Simulation summary

PBE run on Fe4GeSi3 (space group R3), +3% biaxial strain in the (0001) plane, other dimensions held finished: net spin moment = 0.5 μ_B/atom
LAK run on Pd3Ru2PtSi3 (space group Amm2) finished: DOS within ~0.2 eV of E_F = 0.497 states/eV per atom
PBE+rVV10L run on MnCo (space group P4/mmm) finished: E_form = 0.0 eV/atom
r2SCAN run on BaSrRu2O6 (space group P4/mmm) finished: net spin moment = 0.4 μ_B/atom